Calculated properties

## BCuHg₂Se₄ in C2
MACE-MPA-0 (machine-learned potential) results
volume: 23.4 Å³ per atom

## Au₂Pd₅V in I4/mmm
PET-OMat-S (machine-learned potential) results
volume: 15.6 Å³ per atom

## Al₂Ir₂NiRu₃ in P4/mmm
r²SCAN+rVV10 results
volume: 13.1 Å³ per atom

## ScPd3Au3 in R-3
DFT-PBEsol results
volume: 16.1 Å³ per atom

## AgIn₂Yb in Cmcm
PET-OMat-S (machine-learned potential) results
volume: 23.3 Å³ per atom

## Cd₃MgSSeTe₂ in Cm
DFT-r2SCAN results
volume: 30.2 Å³ per atom

## WTlOBr4 in C2/m
r²SCAN+rVV10 results
volume: 26.0 Å³ per atom

## Al₃Nb₂TaW₆ in Immm
PET-OMAD-S (machine-learned potential) results
remark: doubtful: it relaxed to a cell whose proportions differ from the given one's by over 8%
volume: 15.9 Å³ per atom

## MnRh6CdIn4 in Cmmm
PET-OMat-S (machine-learned potential) results
volume: 16.5 Å³ per atom

## PdRuSn₂Ta₂ in I-42d
DFT-r2SCAN results
volume: 19.7 Å³ per atom

## PdPt₅S₆Te₆ in Cm
rev-vdW-DF2 results
volume: 21.9 Å³ per atom

## BeCdHgTe3 in Cm
DFT-HSE06 results
volume: 30.4 Å³ per atom